Simulation summary

When Cu(Me-amd) adsorbed on Al-terminated θ-CuAl2(001) precovered with 2.7 CH3CH(CH2)CH3 per nm² (1.46 nm² cell, Me-amd: N,N'-dimethylacetamidinate) is calculated with r²SCAN+rVV10//rev-vdW-DF2 (remark: the same calculation in rev-vdW-DF2 missed its lab check on clean surfaces; the surface itself rearranges; an adsorbed state may be short-lived; the search may have missed a lower arrangement of the layer), the weakening of adsorption relative to the clean surface (positive if weaker) is -0.22 eV.

When near-interface H interstitial in GeO$_2$/Ge(001) (1.9 Å into the amorphous GeO2 from interface 2, bonded to 1 O at charge +1, bonded to 1 Ge at charge -1, Fermi level at the VBM of Ge, against H2 molecules) is calculated with hybrid DFT (HSE06) (remark: one site in one model; its rebonding leaves an atom further out short of a bond; not checked against measurements), the formation energy for a defect charge of -1 is 1.26 eV.

When a S-on-Sb substitution in AlSb (aluminum antimonide) (F$\bar{4}$3m, #216) (charge +1, no free-carrier scattering) is calculated with r²SCAN + T-matrix and Boltzmann transport (remark: this method missed its lab check on dopants that give free carriers; the defect's scattering is probably a little low), the defect density threshold for 10% suppression of κ$_{ph}$ at room temperature is 4.3e+18 cm⁻³ and the defect density threshold for 50% suppression of κ$_{ph}$ at room temperature is 9.6e+19 cm⁻³.

When a Si vacancy near the interface of SiO$_2$ on the (1$\bar{1}$00) face of 4H-SiC (3.8 Å into the 4H-SiC from interface 2, at a site bonded to 4 C) is calculated with hybrid DFT (HSE06) (remark: one site in one model; this method missed its lab check), the isotropic C$\bar{1}$3 hyperfine coupling of the atom with the largest spin density, charge state -3 is 122.9 MHz.

When the reaction Ni(Me-amd)2(g) + Al(CH3)3(g) → NiAl(s) + CH3NC(CH3)NCH2(g) + CH3CHNCH3(g) + 3/2 C2H4(g) + HCN(g) + 5/2 H2(g) (Me-amd: N,N'-dimethylacetamidinate) is calculated with optB88-vdW//rev-vdW-DF2 (remark: this method missed its lab check, putting depositions too far uphill), the reaction energy from total electronic energies is 2.66 eV, the reaction Gibbs energy at 200 °C with all gaseous species at partial pressures of 1 bar is -1.02 eV, the reaction Gibbs energy at 300 °C with all gaseous species at partial pressures of 1 bar is -1.65 eV and the reaction Gibbs energy at 400 °C with all gaseous species at partial pressures of 1 bar is -2.29 eV.

When gaseous Mo(allyl)(CO) (name: (allyl)(carbonyl)molybdenum) is calculated with binary-encounter-Bethe (BEB) theory on G0W0 levels//ωB97X-D3(BJ) (remark: not checked against measurements; a ground state's spin is unsure), the maximum total electron-impact ionization cross section is 19.6 Å² and the incident electron energy at maximum ionization cross section is 69 eV.

We ran rev-vdW-DF2 on Ru(Me-amd)2(CO)2 adsorbed on Ru/Si-terminated CsCl-type RuSi(110) (Me-amd: N,N'-dimethylacetamidinate) (remark: this method missed its lab check) and found that its adsorption energy E$_{ads}$ (negative = bound) is -1.29 eV.

When Al$_2$SiO$_5$/GaN(0001) interface with a nearby oxygen vacancy (0.8 Å into the amorphous Al2SiO5 from interface 1, the Ga face, (0001), of GaN against Al2SiO5) is calculated with hybrid DFT (HSE06) (remark: one site in one model; shallow levels aren't counted; a lower structure may be missing), the most stable defect charge state with the Fermi energy at the valence-band maximum of GaN is 2 e and the lowest-energy charge state with the Fermi level at the GaN CBM is 0.00 e.